Simulation summary

compound	space group	case	theory	remark	formation enthalpy [eV]
PtSe2Br2	-	neutral Se-on-Br antisite in a sheet, 20-atom cell, from the pure elements	LDA	doubtful: it includes the strain energy of another functional's geometry	1.8
RbK3Au2P2	Pm	neutral gold on the rubidium site, 32-atom cell, from the pure elements	PBEsol	-	0.5
Hf4ZnC2Sb	P-6m2	neutral hafnium vacancy defect (site 2 of 2), 32-atom cell, from the pure elements	r2SCAN	-	4.6
HfFePd6	P4/mmm	neutral Pd-on-Hf antisite, 32-atom cell, from the pure elements	TM	doubtful: it includes the strain energy of another functional's geometry	3.4
Sc4ZrCu	P4/mmm	neutral scandium on the copper site, 24-atom cell, from the pure elements	SevenNet-l3i5 (machine-learned potential)	-	1.2
PbSnS2	C2/m	neutral sulfur vacancy defect (site 3 of 4), 48-atom cell, from the pure elements	PBEsol	-	2.0
Rh7In	Fm-3m	neutral indium vacancy defect, 32-atom cell, In-rich	MACE-MPA-0 (machine-learned potential)	-	2.5
Ti5CuSb2	C2/c	neutral antimony on the copper site, 32-atom cell, from the pure elements	PBEsol	-	-1.5
CsH4AlO2F4	C2/c	neutral fluorine vacancy defect (site 1 of 2), 24-atom cell, from the pure elements	optPBE-vdW	doubtful: it includes the strain energy of another functional's geometry	6.7
TaIrSi	Pnma	neutral carbon interstitial defect, 24-atom cell, from the pure elements	r2SCAN+SOC	doubtful: it includes the strain energy of another functional's geometry	2.2
TaNb4CN4	I4mm	neutral nitrogen vacancy defect (site 4 of 4), 50-atom cell, from the pure elements	r2SCAN+SOC	doubtful: it includes the strain energy of another functional's geometry	0.9
TaNb2WS8	P-6m2	neutral tantalum vacancy defect, 48-atom cell, from the pure elements	optB88-vdW	doubtful: it includes the strain energy of another functional's geometry	5.3
TaMoS3Se	P3m1	neutral Mo vacancy (next to 3 S and 3 Se), 36-atom cell, from the pure elements	rev-vdW-DF2	doubtful: it includes the strain energy of another functional's geometry	5.5
MgHf12Al3	P4/mmm	neutral native hafnium interstitial, 32-atom cell, from the pure elements	r2SCAN	-	5.0
CrPd9Au2	P4/mmm	neutral Au-on-Pd antisite (site 2 of 4), 24-atom cell, from the pure elements	r2SCAN	not the ground state; doubtful: it includes the strain energy of another functional's geometry	0.1
TiIr4Zn2Ga	P4/mmm	neutral titanium on the iridium site, 32-atom cell, from the pure elements	r2SCAN+SOC	doubtful: it includes the strain energy of another functional's geometry	0.7
V2ReMoS8	Pmm2	neutral molybdenum on the vanadium site (site 1 of 2), 24-atom cell, from the pure elements	r2SCAN	doubtful: it includes the strain energy of another functional's geometry	0.0
Ba2Zn3In2	C2/m	neutral zinc vacancy defect (6-fold site), 28-atom cell, from the pure elements	SevenNet-0 (machine-learned potential)	-	0.5
CaAuCu4	F-43m	neutral Au vacancy, 24-atom cell, from the pure elements	r2SCAN	-	1.7
MoNi3	Pm-3n	neutral Mo vacancy, 32-atom cell, Ni-rich	HSE06	doubtful: it includes the strain energy of another functional's geometry	3.1
Ca2Ir4ZnGe3	P-4m2	neutral germanium on the iridium site (site 2 of 3), 30-atom cell, from the pure elements	BEEF-vdW	doubtful: it includes the strain energy of another functional's geometry	2.1
Pb7HgTe8	Pmmm	neutral lead vacancy defect (site 4 of 4), 32-atom cell, from the pure elements	PET-OMAD-S (machine-learned potential)	-	1.7
Sr2Rh3PtGa4	P-4m2	neutral rhodium vacancy defect (5-fold site), 30-atom cell, from the pure elements	PET-OMat-S (machine-learned potential)	-	1.4
ordered NbAs0.25P0.75	Pmm2	neutral niobium vacancy defect (site 6 of 6), 32-atom cell, from the pure elements	HSE06	doubtful: it includes the strain energy of another functional's geometry	5.1